Computed values

Formula & Space group & Method & Remark & Energy relative to the composition-weighted average of Ga4AlN5 and Ga4AlAs5 in their I-4 forms [meV atom⁻¹] \\
\hline
AlGa4As3N2 & C2 & HSE06 & doubtful: it includes the strain energy of another functional's geometry & 184.5 \\